[GGA-PBEsol] Ba2YAuO6 (P4/mmm), P4/mmm order with 67% unlike pairs: volume = 15 Å³ per atom
[SOGGA] Sc₂CoO (R3̄m): volume = 13 Å³ per atom
[r²SCAN] PbSnZn₂As₄ (Ama2): volume = 26 Å³ per atom
[r²SCAN-L] Fe₃CrHf₄ (P4/mmm): net moment = 0.2 μB per atom